compound  space group  case  method  remark  surface energy [J/m2]
tin telluride Sn2Te3  Pnma, #62  (103) surface plane  r2SCAN+rVV10  perhaps lowered by a distortion  0.47
HfTa3N4  Pm-3m  (310) surface  r2SCAN meta-GGA  perhaps lowered by a distortion  1.61